DFT results

Task: estimate the r2SCAN+rVV10 result for SrInAs in Pnma.
Answer: band centre from the Fermi level (filled shells, As 4p) -2.82 eV

Q: What does r2SCAN+rVV10 give for La8As4PS3 in #166?
A: The band centre from the Fermi level (filled shells, As 4p) is -2.43 eV, the electrons per atom (filled shells, P 3p) is 3.8, the band centre from the Fermi level (filled shells, P 3p) is -2.57 eV, the electrons per atom (filled shells, S 3p) is 4.6 and the band centre from the Fermi level (filled shells, S 3p) is -4.38 eV.

Task: estimate the DFT-r2SCAN result for InCr4Se8 in #216.
Answer: band centre from the Fermi level (filled shells, Se 4p) -2.70 eV

Q: What does r2SCAN+rVV10 give for K3Sc3CrTe8 in #166?
A: The band centre from the Fermi level (filled shells, Te 5s) is -10.37 eV, the electrons per atom (filled shells, Te 5p) is 4.7 and the band centre from the Fermi level (filled shells, Te 5p) is -1.93 eV.

Task: estimate the r2SCAN+rVV10 result for NaCuTeSe3 in #11.
Answer: band centre from the Fermi level (filled shells, Se 4p) -3.41 eV

Task: estimate the DFT-r2SCAN result for Cu2MgAsSe4 in #121.
Answer: band centre from the Fermi level (filled shells, Se 4p) -3.64 eV

Task: estimate the r2SCAN+rVV10 result for Ba2USe2S2 in #139.
Answer: band centre from the Fermi level (filled shells, Se 4p) -2.65 eV, electrons per atom (filled shells, S 3p) 4.7 and band centre from the Fermi level (filled shells, S 3p) -3.93 eV

Task: estimate the DFT-r2SCAN result for HfZrSnC in #186.
Answer: band centre from the Fermi level (filled shells, Sn 5p) -3.20 eV, electrons per atom (filled shells, C 2p) 3.3 and band centre from the Fermi level (filled shells, C 2p) -3.71 eV

Task: estimate the r2SCAN+rVV10 result for Th2AsI2 in #164.
Answer: band centre from the Fermi level (filled shells, As 4p) -3.55 eV, electrons per atom (filled shells, I 5p) 5.1 and band centre from the Fermi level (filled shells, I 5p) -4.60 eV

Q: What does DFT-r2SCAN give for Pd3Tl2Se2 in R-3m?
A: The band centre from the Fermi level (filled shells, Se 4p) is -3.36 eV.

Q: What does r2SCAN+rVV10 give for Y6Ge2AsTe3 in #12?
A: The band centre from the Fermi level (filled shells, Te 5p) is -3.89 eV.

Task: estimate the r2SCAN+rVV10 result for Ba3Ge2Bi3 in C2/m.
Answer: band centre from the Fermi level (filled shells, Bi 6s) -10.59 eV, electrons per atom (filled shells, Bi 6p) 4.0 and band centre from the Fermi level (filled shells, Bi 6p) -2.02 eV

Task: estimate the DFT-r2SCAN result for NaPdNp2Se4 in #63.
Answer: band centre from the Fermi level (filled shells, Se 4p) -3.09 eV

Q: What does DFT-r2SCAN give for ZrTi3C2S2 in #156?
A: The band centre from the Fermi level (filled shells, S 3p) is -5.10 eV.

Q: What does r2SCAN+rVV10 give for La4AuAsTe2 in #10?
A: The band centre from the Fermi level (filled shells, As 4s) is -10.40 eV, the electrons per atom (filled shells, As 4p) is 3.8, the band centre from the Fermi level (filled shells, As 4p) is -2.41 eV, the electrons per atom (filled shells, Te 5s) is 1.6, the band centre from the Fermi level (filled shells, Te 5s) is -11.82 eV and the electrons per atom (filled shells, Te 5p) is 4.4.

Task: estimate the r2SCAN+rVV10 result for La4GeSeS2 in P2/m.
Answer: band centre from the Fermi level (filled shells, Ge 4p) -1.44 eV, electrons per atom (filled shells, Se 4p) 4.5, band centre from the Fermi level (filled shells, Se 4p) -4.13 eV, electrons per atom (filled shells, S 3p) 4.5 and band centre from the Fermi level (filled shells, S 3p) -4.42 eV

Task: estimate the r2SCAN+rVV10 result for La6BiP2S3 in C2/m.
Answer: band centre from the Fermi level (filled shells, Bi 6p) -2.16 eV, electrons per atom (filled shells, P 3p) 3.8, band centre from the Fermi level (filled shells, P 3p) -2.61 eV, electrons per atom (filled shells, S 3p) 4.6 and band centre from the Fermi level (filled shells, S 3p) -4.42 eV

Task: estimate the r2SCAN+rVV10 result for Y5GeSe5 in #12.
Answer: band centre from the Fermi level (filled shells, Se 4p) -4.09 eV

Q: What does r2SCAN+rVV10 give for Na2PuZr2Te6 in #12?
A: The band centre from the Fermi level (filled shells, Te 5s) is -11.44 eV, the electrons per atom (filled shells, Te 5p) is 4.6 and the band centre from the Fermi level (filled shells, Te 5p) is -3.03 eV.

Task: estimate the r2SCAN+rVV10 result for Ga3Bi2 in R-3c.
Answer: band centre from the Fermi level (filled shells, Bi 6p) -3.19 eV

Q: What does DFT-r2SCAN give for Y6AuSe2S3 in #12?
A: The band centre from the Fermi level (filled shells, S 3p) is -5.34 eV.

Task: estimate the r2SCAN+rVV10 result for Cs2Pd2ThTe4 in C2/m.
Answer: band centre from the Fermi level (filled shells, Th 5f) -1.31 eV, electrons per atom (filled shells, Te 5s) 1.7, band centre from the Fermi level (filled shells, Te 5s) -11.11 eV, electrons per atom (filled shells, Te 5p) 4.6 and band centre from the Fermi level (filled shells, Te 5p) -2.61 eV

Task: estimate the r2SCAN+rVV10 result for K4Np3VTe8 in R-3m.
Answer: band centre from the Fermi level (filled shells, V 3d) -0.64 eV, electrons per atom (filled shells, Te 5s) 1.7, band centre from the Fermi level (filled shells, Te 5s) -10.48 eV, electrons per atom (filled shells, Te 5p) 4.7 and band centre from the Fermi level (filled shells, Te 5p) -2.11 eV

Q: What does r2SCAN+rVV10 give for Pu3I7Cl in P3m1?
A: The band centre from the Fermi level (filled shells, Cl 3p) is -5.71 eV.